With r2SCAN+rVV10 with HSE06 band edges, we obtain for Im-3m Ta(110) on P-3m1 HfSe2(0001) (remark: this method failed a lab check: a barrier's change between two metals on one substrate) an n-SBH of 0.14 eV and a p-SBH of 0.86 eV.
Calculations on F-43m AlAs(110) on P21/c Ba3As14(010) with r2SCAN+rVV10 yield a separation work of 0.52 J/m2, a shortest film–substrate distance of 2.42 Å and an interface dipole (ID) of -0.10 eV.
Calculations on the orthorhombic KAs (010)/monoclinic As<sub>2</sub>Se<sub>3</sub> (010) heterointerface with r2SCAN+rVV10 with HSE06 band edges yield a valence band offset of KAs with respect to As<sub>2</sub>Se<sub>3</sub> of 1.37 eV and a conduction band offset of KAs with respect to As<sub>2</sub>Se<sub>3</sub> of 0.75 eV.
Calculations on the α-BiNbO<sub>4</sub> (010)/cubic Si (110) interface with r2SCAN+rVV10 yield a separation work of 1.49 J/m2, a shortest film–substrate distance of 1.62 Å and an interface dipole (ID) of -2.79 eV.
Calculations on the tetragonal Sr<sub>3</sub>Ti<sub>2</sub>O<sub>7</sub> (001)/cubic AlP (100) heterointerface with r2SCAN+rVV10 with HSE06 band edges yield a valence band offset of Sr<sub>3</sub>Ti<sub>2</sub>O<sub>7</sub> with respect to AlP of -2.37 eV and a conduction band offset of Sr<sub>3</sub>Ti<sub>2</sub>O<sub>7</sub> with respect to AlP of -1.18 eV.
With r2SCAN+rVV10, we obtain for Fm-3m TiC(100) on Im-3m Mo(100) a separation work of 5.41 J/m2, a shortest film–substrate distance of 2.05 Å and a work function of TiC minus that of Mo of 0.71 eV.
Calculations on the antiperovskite Ti<sub>3</sub>InN (100)/hexagonal InN (11-20) interface with r2SCAN+rVV10 yield a shortest film–substrate distance of 1.85 Å and an interface dipole (ID) of -0.79 eV.
With r2SCAN+rVV10 with HSE06 band edges, we obtain for a Pd (111) coating on MgCO<sub>3</sub> (10−14) (calcite type) an n-SBH of 3.22 eV.
With HSE, we obtain for hydrogen interstitial at the PtSi(110)/Si(111) interface (1.3×10¹⁴ per cm²) (remark: another sort of site lies lower; a lone dopant may differ; an idealized interface; the same calculation in r2SCAN failed its lab check) an E(interstitial in Si interior) − E(main interface site) of 1.45 eV, an E<sub>rel</sub> of the interface interstitial vs. the main interface site of 0.00 eV, an energy difference between the Pt-substitutional interface site and the main interface site (former minus latter) of -0.20 eV and a ΔE (main interface site → interstitial site in bulk PtSi) of 1.22 eV.
With a dielectric-dependent hybrid with spin–orbit coupling, we obtain for the interface of SrTiO<sub>3</sub> with KTaO<sub>3</sub> on K<sub>0.5</sub>Ag<sub>0.5</sub>Ta<sub>0.25</sub>Sb<sub>0.75</sub>O<sub>3</sub>(001) (remark: this method failed a lab check: barrier for electrons) a conduction band offset of KTaO<sub>3</sub> with respect to SrTiO<sub>3</sub> of -0.060 eV.
Calculations on Rh(001) on Si3N4(0001) (β-silicon nitride structure) with r2SCAN+rVV10 (remark: this method failed its lab check) yield an ideal work of separation (W<sub>sep</sub>) of 2.77 J/m2, a min(W<sub>sep</sub>, 2γ_metal) of 2.77 J/m2 and a contact angle (CA) of 96 °.
With r2SCAN+rVV10, we obtain for the monoclinic Ta<sub>2</sub>O<sub>5</sub> (100)/rhombohedral RbSmS<sub>2</sub> (10-14) interface a separation work of 0.68 J/m2, a shortest film–substrate distance of 2.38 Å and an interface dipole (ID) of 0.94 eV.
With r²SCAN, we obtain for the interface between Cr<sub>3</sub>Cu and amorphous Al<sub>2</sub>O<sub>3</sub> (remark: a learned potential made the glass) a vacuum work function of the electrode cleaved from the insulator of 4.111 eV and an unrelaxed work of adhesion of 1.748 J/m2.
With r2SCAN+rVV10 with HSE06 band edges, we obtain for the cubic BeS (100)/layered LiNbO<sub>2</sub> (0001) heterointerface a valence band offset of BeS with respect to LiNbO<sub>2</sub> of -1.65 eV and a conduction band offset of BeS with respect to LiNbO<sub>2</sub> of 0.07 eV.
With r2SCAN+rVV10 with HSE06 band edges, we obtain for the trigonal CaI<sub>2</sub> (0001)/rhombohedral RbPrSe<sub>2</sub> (0001) heterointerface (remark: 4f levels left out) a valence band offset of CaI<sub>2</sub> with respect to RbPrSe<sub>2</sub> of -3.72 eV and a conduction band offset of CaI<sub>2</sub> with respect to RbPrSe<sub>2</sub> of -1.95 eV.
Calculations on the interface of GaAs<sub>0.875</sub>P<sub>0.125</sub> with In<sub>0.125</sub>Al<sub>0.875</sub>P on Al<sub>0.375</sub>Ga<sub>0.625</sub>P(001) with HSE06 with spin–orbit coupling yield a conduction band offset of In<sub>0.125</sub>Al<sub>0.875</sub>P with respect to GaAs<sub>0.875</sub>P<sub>0.125</sub> of -0.548 eV, a valence band offset of GaAs<sub>0.875</sub>P<sub>0.125</sub> with respect to In<sub>0.125</sub>Al<sub>0.875</sub>P of 1.075 eV, a calculated energy gap of GaAs<sub>0.875</sub>P<sub>0.125</sub> of 1.585 eV and a calculated energy gap of In<sub>0.125</sub>Al<sub>0.875</sub>P of 2.112 eV.
With r²SCAN, we obtain for B_Si at the B-type NiSi<sub>2</sub>/Si(111) interface (1.95×10¹⁴ per cm²) (remark: a lone dopant may differ; an idealized interface; this method failed its lab check) an energy at the Si site in bulk NiSi<sub>2</sub> relative to the main interface site of 0.59 eV.
Calculations on monolayer WSi<sub>2</sub>N<sub>4</sub> stacked on monolayer MoSeS with r2SCAN+rVV10 yield an interlayer adhesion energy of 19.33 meV Å⁻², an interlayer separation of 3.337 Å and an interfacial dipole shift of -0.141 eV.
With a dielectric-dependent hybrid with spin–orbit coupling, we obtain for the interface of NaNbO<sub>3</sub> with La<sub>0.5</sub>Y<sub>0.5</sub>GaO<sub>3</sub> on La<sub>0.5</sub>Y<sub>0.5</sub>GaO<sub>3</sub>(001) (remark: this method failed a lab check: barrier for electrons) a conduction band offset of La<sub>0.5</sub>Y<sub>0.5</sub>GaO<sub>3</sub> with respect to NaNbO<sub>3</sub> of 2.642 eV.
Calculations on a Ta (110) coating on SiO<sub>2</sub> (0001) (quartz structure) with r2SCAN+rVV10 (remark: this method failed its lab check) yield an ideal work of separation (W<sub>sep</sub>) of 0.28 J/m2, a min(W<sub>sep</sub>, 2γ_metal) of 0.28 J/m2 and a contact angle (CA) of 154 °.
With r2SCAN+rVV10, we obtain for the cubic YP (100)/rock-salt HoAs (100) interface a separation work of 1.92 J/m2, a shortest film–substrate distance of 2.82 Å and a work function of YP minus that of HoAs of 0.06 eV.
With r2SCAN+rVV10 with HSE06 band edges, we obtain for monolayer Mo<sub>0.5</sub>W<sub>0.5</sub>Se<sub>2</sub> stacked on monolayer SnS<sub>2</sub> a conduction band offset of Mo<sub>0.5</sub>W<sub>0.5</sub>Se<sub>2</sub> with respect to SnS<sub>2</sub> of 1.209 eV.
With r²SCAN, we obtain for the interface between crystalline MoRu and amorphous HfO<sub>2</sub>, with 4.5 interfacial O atoms per nm² (remark: a learned potential made the glass; this method failed its lab check) a WF_eff of 4.535 eV.
With HSE, we obtain for the cubic GaSb (110)/tetragonal CdZnTe<sub>2</sub> (100) [zincblende (110)] heterointerface, coincidence cell 3 (remark: this method missed its lab check) a valence band offset of GaSb with respect to CdZnTe<sub>2</sub> of 0.74 eV and a conduction band offset of GaSb with respect to CdZnTe<sub>2</sub> of -0.14 eV.